At the r²SCAN+SOC level, Zn4Zr5Mg(1 0 1) surface [P4/mmm] (9.7 Å film) (remark: doubtful: it includes the strain energy of another functional's geometry) shows a surface energy per unit area of 1.80 J m-2.
According to r²SCAN, Ga3In2As3Sb2(0 1 0) surface [Cm] (4.2 Å film) has a surface energy per unit area of 0.44 J m-2.
According to HISS, Sn3Co2(0001) surface [P6_3/mmc] (12.6 Å film) (remark: doubtful: it includes the strain energy of another functional's geometry) has a surface energy per unit area of 0.98 J m-2.
According to rigid-ion Morse (force field), ZnMgO2(1 0 0) surface [Pna2_1] (14.1 Å film) has a surface energy per unit area of 1.22 J m-2.